[ωB97X-D3(BJ)] the reactant complex of the gas-phase abstraction Cu(hfac)(vtms) + CH3 → Cu(Si(CH2)(CH3)2(CHCH2))(hfac) + CH4, doublet; hfac: hexafluoroacetylacetonate, vtms: vinyltrimethylsilane, SiC5H12: relative entropy at 298 K and 1 bar (vs. separated reactants) = -139.0 J/(mol K), Cu···C separation in the additional bonding contact between the reactants = 1.96 Å, MBO(Cu–C) for the additional bond between reactants 1 and 2 = 0.98, Hirshfeld charge of the first reactant fragment = 0.19 e, integrated spin density on the atoms of reactant 1 = 0.66
[ωB97X-D3(BJ)] reactant complex of the gas-phase ligand exchange CoCl2 + SiH3N(CH3)2 → Co(N(CH3)2)Cl + SiH3Cl, spin-3/2 state: relative entropy at 298 K and 1 bar (vs. separated reactants) = -160.9 J/(mol K), Hirshfeld charge of the first reactant fragment = -0.24 e, integrated spin density on the atoms of reactant 1 = 2.91
[ωB97X-D3(BJ)] reactant complex for oxidative addition of PH₃ to Rh(acac)(CO) in the gas phase, giving RhH(acac)(PH₂)(CO), singlet; acac: acetylacetonate: relative entropy at 298 K and 1 bar (vs. separated reactants) = -154.2 J/(mol K), Hirshfeld charge of the first reactant fragment = -0.17 e
[ωB97X-D3(BJ)] reactant complex of the gas-phase oxidative addition Ir(hfac)(CO) + N2H4 → Ir(hfac)(NH2)2(CO), singlet; hfac: hexafluoroacetylacetonate: relative entropy at 298 K and 1 bar (vs. separated reactants) = -167.4 J/(mol K), Hirshfeld charge of the first reactant fragment = -0.32 e